DFT results

Q: What does DFT (PBEsol) give for TaNbWMo [#139] (-0.5% biaxial strain in the (001) plane) (remark: without LO-TO splitting)?
A: The maximum zone-center phonon frequency (no LO-TO splitting) is 252 cm-1.

Task: estimate the r2SCAN meta-GGA result for Cd<sub>3</sub>Se<sub>2</sub>Te [#156] (remark: without LO-TO splitting).
Answer: maximum zone-center phonon frequency (no LO-TO splitting) 195 cm-1

Task: estimate the r2SCAN+D3(BJ) result for Zr<sub>2</sub>SSe<sub>2</sub>Te [#8] (remark: without LO-TO splitting).
Answer: maximum zone-center phonon frequency (no LO-TO splitting) 299 cm-1

Task: estimate the MACE-MPA-0 (machine-learned potential) result for CaMgSi<sub>2</sub>Al [#119] (remark: without LO-TO splitting).
Answer: maximum zone-center phonon frequency (no LO-TO splitting) 318 cm-1

Q: What does SevenNet-l3i5 (machine-learned potential) give for CsRbSrS<sub>2</sub>O<sub>8</sub> [#160] (remark: without LO-TO splitting)?
A: The maximum zone-center phonon frequency (no LO-TO splitting) is 1102 cm-1.

Q: What does DFT (PBEsol) give for Ba3Tl2O5Se [P4/mmm] (remark: without LO-TO splitting)?
A: The maximum zone-center phonon frequency (no LO-TO splitting) is 571 cm-1.

Task: estimate the PET-MAD-S 1.6 (machine-learned potential) result for Hf2NbCN [R3m] (remark: without LO-TO splitting).
Answer: maximum zone-center phonon frequency (no LO-TO splitting) 590 cm-1

Task: estimate the DFT (PBEsol) result for MnGa [#63] (+3.6% shear strain between [100] and [010]) (remark: without LO-TO splitting).
Answer: maximum zone-center phonon frequency (no LO-TO splitting) 295 cm-1

Task: estimate the PET-OMat-S (machine-learned potential) result for Ge<sub>3</sub>Si<sub>11</sub> [#160] (remark: without LO-TO splitting).
Answer: maximum zone-center phonon frequency (no LO-TO splitting) 490 cm-1

Task: estimate the PET-OMAD-S (machine-learned potential) result for Na2CaHfTe4 [P2/m] (-0.8% biaxial strain parallel to (001)) (remark: without LO-TO splitting).
Answer: maximum zone-center phonon frequency (no LO-TO splitting) 208 cm-1

Q: What does r2SCAN+D3(BJ)-ATM give for RbLiZrF<sub>6</sub> [#149] (on the lattice of CsLiZrF6) (remark: without LO-TO splitting)?
A: The maximum zone-center phonon frequency (no LO-TO splitting) is 567 cm-1.

Q: What does PET-OMat-S (machine-learned potential) give for MnFeAl2 [Fm-3m] (remark: without LO-TO splitting)?
A: The maximum zone-center phonon frequency (no LO-TO splitting) is 339 cm-1.